Computed values

1. ZrN(100)/1L arsenene contact: r2SCAN+rVV10 with HSE06 band edges (remark: the sheet didn't stay whole; this method failed a lab check: a barrier's change between two contacts, against spectra) Schottky barrier Φn 0.337 eV, Schottky barrier Φp 1.77 eV
2. Fm-3m Al(111) on C2/c SrGeO3(11-1), fit 2: r2SCAN+rVV10 with HSE06 band edges (remark: this method failed a lab check: a barrier's change between two metals on one substrate) Schottky barrier Φn 0.369 eV, Schottky barrier Φp 4.90 eV
3. LaPt2(110)/La3TaO7(001): r2SCAN+rVV10 with HSE06 band edges (remark: this method failed a lab check: a barrier's change between two metals on one substrate) Schottky barrier Φn 1.26 eV, Schottky barrier Φp 3.67 eV
4. VN(100)/ScPtSb(110), lattice match 2: r2SCAN+rVV10 with HSE06 band edges (remark: this method failed a lab check: a barrier's change between two metals on one substrate) Schottky barrier Φn 0.908 eV, Schottky barrier Φp -0.131 eV
5. P-62m Pd2Si(10-10) on C2/m In2Si2O7(010): r2SCAN+rVV10 with HSE06 band edges (remark: this method failed a lab check: a barrier's change between two metals on one substrate) Schottky barrier Φn 1.46 eV, Schottky barrier Φp 3.32 eV
6. Tb/BP(110) stack: r2SCAN with HSE06 band edges (remark: this method failed a lab check: a barrier's change between two contacts on one III–V crystal; this method failed a lab check: a barrier's change between two nitrides or other such compounds on Si or Ge; 4f levels left out) Schottky barrier Φn 1.45 eV, Schottky barrier Φp 0.495 eV
7. Pt/BP(110) stack: r2SCAN with HSE06 band edges (remark: this method failed a lab check: a barrier's change between two contacts on one III–V crystal; this method failed a lab check: a barrier's change between two nitrides or other such compounds on Si or Ge) Schottky barrier Φn 1.24 eV, Schottky barrier Φp 0.703 eV
8. Cd on CdZnTe2(110): r2SCAN with HSE06 band edges (remark: this method failed a lab check: a barrier's change between two contacts on one III–V crystal; this method failed a lab check: a barrier's change between two nitrides or other such compounds on Si or Ge) Schottky barrier Φn 0.665 eV, Schottky barrier Φp 0.812 eV